First-principles data

crystal; symmetry; system; theory; remark; result
Ni; Fm-3m; (111) slab, 18.0 Å film; LDA; -; magnetization M 0.62 μ_B/atom
CuY2Mg3; R-3m; Mg_Cu× center, 24-atom cell, from the pure elements; PBEsol; -; defect formation enthalpy ΔH_f -0.08 eV
HgSbP; P3m1; (11-20) slab, 5.8 Å film; PBEsol; -; ionization energy 4.54 eV
GaMnZr2Hf3Sb2; Amm2; -; HSE06; -; heat of formation -0.53 eV/atom
Hf5Ge3; P63/mcm; Be substituting for Ge, 1 in 12; HSE06; -; N(E) within ~0.4 eV of E_F 0.362 states/eV per atom
SrGaAlSe4; P4/nbm; (100) surface, 7.7 Å film; HISS; -; computed direct band gap 3.907 eV
Ga3As2Sb; R3; neutral Ga vacancy (site 1 of 4), 24-atom cell; PBEsol; doubtful; "net spin magnetization integrated over the cell 0.194 Bohr magnetons; maximum atom-resolved spin moment 0.025 Bohr magnetons"
FePdSb4; P21/c; (001) surface, 12.8 Å film; optB88-vdW; -; workfunction 4.20 eV
ordered InP0.25As0.25Sb0.5; P3m1; (11-20) slab, 8.8 Å film; r²SCAN+rVV10; -; ionization energy 5.14 eV
ordered Mg0.5Hg1.5OS; C2; -; MACE-MPA-0+D3(BJ) (machine-learned potential); -; "shear sound speed (polycrystalline) 1.220 km s⁻¹; Debye characteristic temperature from elastic data 151.9 K"
VZn3Ga3; R-3m; -; r2SCAN; -; heat of formation -0.12 eV/atom
ZnAuMgBa; R3m; (11-20) slab, 9.4 Å film; LDA; -; N(E) within ~0.2 eV of E_F 0.670 states/eV per atom